DFT results

Q: What does GGA-PBEsol give for V4CoZn (P4/mmm)?
A: The formation energy per atom is -0.04 eV atom⁻¹.

Task: estimate the r²SCAN result for HfSc₃In₄ (#139).
Answer: formation energy per atom -0.45 eV atom⁻¹